First-principles data

Formula  Symmetry  Case  Theory  Remark  Result
reaction N2H4* → 2 NH2* on Ru(10-15) precovered with 1.2 dmbd per nm²  -  1.69 nm² cell, dmbd: 2,3-dimethylbutadiene  r²SCAN+rVV10//rev-vdW-DF2  the same calculation in rev-vdW-DF2 missed its lab check on clean surfaces' barriers  activation barrier from the adsorbed reactant 0.55 eV; reverse activation barrier from the separately adsorbed products 3.24 eV
Ir  Fm-3m  brittle cleavage parallel to the (110) crystallographic plane, cleaved between atomic layers spaced 1.36 Å apart  r²SCAN  r2SCAN probably overstates the clean faces' magnetism  largest atomic magnetic moment (at a rigid opening of 3.6 Å) 0.57 μB; largest atomic magnetic moment (rigidly separated, far apart) 0.61 μB
amorphous phase of In-Ga-Zn-O with 3:1:1 cation stoichiometry  -  In atom (with a share of the trapped electrons; neighbours O at 2.09, 2.10 and 2.11 Å; nearest metal In at 2.74 Å; 2.12 Å from the defect) at an O vacancy (charge 0; the missing O was bonded to 3 In and 1 Zn; nearest metals In at 1.8 Å, In at 2.1 Å, Zn at 2.4 Å, In at 2.4 Å and Ga at 2.9 Å)  r²SCAN  a learned potential made the glass  gain of s electrons in the atom's sphere (relative to the same atom without the defect) 0.10
α-cristobalite SiO2(101) with a single-silanol density of 4.9 nm⁻²  -  band of the O-H stretch of OH bonded to La (one mode per cell) at the reacting site before the step La-O-H* + HfCl4 → La-O-HfCl3* + HCl (earlier: LaCp3 binds at O-H and loses Cp as CpH, then H2O replaces the grafted group's Cp with OH, releasing CpH (twice)), computational cell 1.6 nm² in area  PBEsol  other bonds also changed, which the equation doesn't show  mean length of the stretching bonds 0.968 Å
gas-phase conversion of WH2(CH3)4 to WH3(CH3)3 via protonolysis by H2 with release of CH4  -  -  ωB97X-D3(BJ)  -  W-H distance (new bond in the first product) 1.67 Å; W-H Mayer bond order (new bond in the first product) 0.93; Hirshfeld charge on the W in the first product 0.49 e; H-C distance (new bond in the second product) 1.10 Å; H-C Mayer bond order (new bond in the second product) 1.00
Sc in place of one Pt atom 4.6 Å below the Pt(111) surface  -  -  rev-vdW-DF2  -  height of Sc above the clean surface's top atoms -4.54 Å; displacement of Sc from the lattice site 0.04 Å; distance from Sc to the nearest Pt 2.76 Å; Bader charge of Sc 1.57 e; largest displacement of a host atom 0.06 Å
amorphous In-Ga oxide (In:Ga = 1:2)  -  O atom (neighbours Ga at 1.82 Å (which has 4 O), Ga at 1.96 Å (3 O), In at 2.10 Å (5 O); 2.35 Å from the defect) at an O vacancy (charge 0; the missing O was bonded to 1 In and 2 Ga; nearest metals Ga at 1.5 Å, In at 1.9 Å, Ga at 2.4 Å, In at 3.2 Å and Ga at 3.6 Å)  LAK with a full core hole on r²SCAN geometries  such values missed their lab check; a learned potential made the glass  shift of the onset of the O K-edge absorption (relative to the same atom without the defect) -0.71 eV; shift of the centroid of the O K-edge absorption (relative to the same atom without the defect) -0.07 eV
F-decorated O vacancy near the interface of amorphous HfO2 on amorphous SiO2  -  distance from interface 1 into the amorphous HfO2: 2.7 Å  HSE06  one site in one model; shallow levels aren't counted; includes a wider rearrangement of the stack  stable charge with the Fermi level at the VBM of amorphous HfO2 1 e; stable charge with the Fermi level at the CBM of amorphous HfO2 -1 e
gaseous Te(iPr)F  -  name: fluoro(isopropyl)tellurium  binary-encounter-Bethe (BEB) theory on G0W0 levels//ωB97X-D3(BJ)  not checked against measurements  total electron-impact ionization cross section at 10 eV 0.526 Å²; total electron-impact ionization cross section at 12 eV 1.26 Å²; total electron-impact ionization cross section at 15 eV 2.67 Å²; total electron-impact ionization cross section at 20 eV 5.86 Å²; total electron-impact ionization cross section at 30 eV 10.5 Å²; total electron-impact ionization cross section at 50 eV 14.1 Å²
H-terminated Ge(111) (one H per top Ge atom) with 7.2 H per nm² replaced by Br  -  removal of one surface atom as GeBr2(g), periodic surface cell, 1.25 nm² in area  RPBE//r²SCAN+rVV10  not checked against measurements; an upper bound  removal energy (at the easiest site found, with any ligands taken from the surface) 1.39 eV
PtF6 + SiCl4 → PtClF5 + SiCl3F TS (ligand exchange, gas phase)  -  step 2 of 2 on the triplet surface  ωB97X-D3(BJ)  -  Si-F distance (bond that the reaction forms) 1.61 Å; Si-F Mayer bond order (bond that the reaction forms) 0.99
gaseous HfCl2(OMe)  -  name: dichloro(methoxo)hafnium  binary-encounter-Bethe (BEB) theory on G0W0 levels//ωB97X-D3(BJ)  not checked against measurements  total electron-impact ionization cross section at 8 eV 0.101 Å²; total electron-impact ionization cross section at 10 eV 0.424 Å²; total electron-impact ionization cross section at 12 eV 0.767 Å²; total electron-impact ionization cross section at 15 eV 2.97 Å²; total electron-impact ionization cross section at 20 eV 6.71 Å²; total electron-impact ionization cross section at 30 eV 11.6 Å²
hydroxylated monoclinic HfO2(001) surface (7.6 bridging OH/nm²)  -  O atom (bonded to Mo; accepting an H bond from O) of intact adsorbed MoO2Cl2, surface concentration Γ = 0.95 nm⁻²  r²SCAN ΔSCF on r²SCAN+rVV10 geometries  its lab check passed, but had no case like this  core-level O 1s binding energy (from the vacuum level of the adsorbate-free surface, calibrated to one measured line) 536.55 eV; core-level O 1s binding-energy shift (relative to the substrate's own line) 1.25 eV; initial-state part of the O 1s shift (relative to the substrate's own line) 1.56 eV; final-state (screening) part of the O 1s shift (relative to the substrate's own line) -0.31 eV
MgZnO2 (Pmc2₁) with Nb replacing 3.12% of the Mg atoms, a dopant density of 6.6×10²⁰ cm⁻³  -  ordered alloy, periodically repeated neutral dopants, lattice constants fixed at the undoped r2SCAN values, no SOC  TASK on r²SCAN geometries  not checked against measurements  mean energy of the majority-spin Nb d level in the conduction band (above the valence band edge) 5.54 eV; bottom of the majority-spin Nb d level in the conduction band (above the valence band edge) 5.30 eV; top of the majority-spin Nb d level in the conduction band (above the valence band edge) 6.15 eV; filling of the majority-spin Nb d level in the conduction band 0.0 %; share on Nb of the majority-spin Nb d level in the conduction band 60 %
a-Ga-Zn-O (cation ratio Ga:Zn = 1:2)  -  O atom (bonded to 1 Ga and 3 Zn; 3.89 Å from the defect) at interstitial H (charge +1; as a hydroxyl; nearest metals Zn at 2.5 Å, Zn at 2.5 Å, Zn at 2.5 Å, Zn at 2.8 Å and Zn at 2.8 Å)  LAK on r²SCAN geometries  such values missed their lab check; a learned potential made the glass  quadrupole coupling C_Q of ¹⁷O 2.88 MHz
amorphous phase of In-Ga-Zn-O with 3:2:1 cation stoichiometry  -  O atom (bonded to 2 In and 1 Ga; to 2 In, 1 Ga and 1 Zn without the defect; 1.80 Å from the defect) at interstitial H (charge -1; as a hydroxyl; nearest metals Zn at 2.4 Å, Ga at 2.4 Å, Ga at 2.5 Å, Ga at 2.7 Å and In at 2.9 Å)  LAK on r²SCAN geometries  such values missed their lab check; a learned potential made the glass; metals trap two of the electrons, and in HSE06 such forms are almost never as stable as charge +1; includes a lasting rearrangement of the glass  quadrupole coupling C_Q of ¹⁷O -3.59 MHz
zircon (ZrSiO4)  -  vacancy-Al pair (VO–AlSi), charge +2, spin 1/2, about C1 symmetry, nucleus: O with 1 Si at 1.62 Å and 2 Zr at 2.18 to 2.28 Å, 2.45 Å from the atom with the most spin  PBEsol on HSE06 geometries  -  isotropic ¹⁷O hyperfine coupling a -5.20 MHz; axial ¹⁷O hyperfine coupling b (A∥ = a + 2b) -4.08 MHz; net spin on the atom (in its Voronoi cell) 0.023 electrons
ferroelectric orthorhombic (Pca2_1) Hf0.5Zr0.5O2(111) sandwiched between short-circuited Rh(111) electrodes  -  6 cation planes thick, ordered alloy, fcc Rh strained to fit the film, abrupt single-domain model, polarization counted from cubic fluorite, with 1/2 O removed and 1/2 N added for each outermost cation at its top interface, at the bottom electrode  RPBE on r²SCAN+rVV10 geometries  the same calculation in r2SCAN+rVV10 missed its lab check; includes any change in the interface's bonding  change in the electron barrier on polarization switching (pointing away from the electrode minus toward it) -0.16 eV
BaZrO3 (perovskite, 8 f.u.) with 1 Ga-for-Zr and 1 Ta-for-Zr substitutions  -  lowest-energy configuration located, stress-free, space-group symmetry P4/m, a_pc ≤ b_pc ≤ c_pc, clamped single domain at 0 K  LDA  the same calculation in r2SCAN+rVV10 missed its lab check  mean static permittivity 46.6; static permittivity along a 46.6; static permittivity along b 46.6; static permittivity along c 46.4
V_O defect in amorphous In-Al-Zn oxide, In/Al/Zn = 3/1/2  -  site-averaged value  r²SCAN + transition-state theory  a learned potential made the glass; not checked against measurements; leaves out hops that are too fast for the theory, which lowers the mean  log10 of the lowest-barrier hop's rate per second (charge +2, the vacancy moves, at 400 °C) 8.3
zinc-blende SiGe  F-43m  Ag on Si's site, an ordered alloy, net spin 2 μB at charge +1 and 1 μB at charge 0  r²SCAN  the spin is unsure; such values missed their lab check  relaxation energy (charge +1, from the geometry of charge 0) 0.06 eV; Huang Rhys factor (charge +1, from the geometry of charge 0) 4.9; effective phonon energy (charge +1, along the +1/0 configuration coordinate) 11 meV; relaxation energy (charge 0, from the geometry of charge +1) 0.05 eV; Huang Rhys factor (charge 0, from the geometry of charge +1) 3.9; effective phonon energy (charge 0, along the +1/0 configuration coordinate) 12 meV
Ta in place of one Ti atom 2.2 Å below the TiN(100) surface  -  -  BEEF-vdW on rescaled rev-vdW-DF2 geometries  the same calculation in rev-vdW-DF2 missed its lab check on pure metals; reference state: run without spin, though it may be magnetic  segregation energy (from the like site 4.2 Å deep, negative if this site is favored) 0.09 eV
reaction Rh(C2H4)2(acac)* → Rh(C2H4)2* + acac* on Rh(211) precovered with 7.9 O per nm²  -  1.78 nm² cell, acac: acetylacetonate  RPBE//rev-vdW-DF2  the barrier may be too high, as the path starts above the reactants' lowest state; the saddle has no imaginary mode on a rigid slab; the layer rearranges into a higher form than its reference, and a lower one may exist; DFT didn't follow the whole path; it binds differently on the clean surface  energy of the transition state less that on the clean surface, both relative to the gas 2.76 eV
sapphire (Al2O3)  -  Ru interstitial (Ru_i), charge -1, spin 1/2, about C1 symmetry, nucleus: O with 3 Al at 1.83 to 1.93 Å and 1 Ru at 2.25 Å, 2.25 Å from the atom with the most spin  HSE06  this charge is never the stable one  isotropic ¹⁷O hyperfine coupling a -58.5 MHz; axial ¹⁷O hyperfine coupling b (A∥ = a + 2b) -13.3 MHz; quadrupole coupling eQVzz/h of ¹⁷O 1.88 MHz; field-gradient asymmetry η 0.56; net spin on the atom (in its Voronoi cell) 0.076 electrons; net s spin on the atom (in its PAW sphere) 0.007 electrons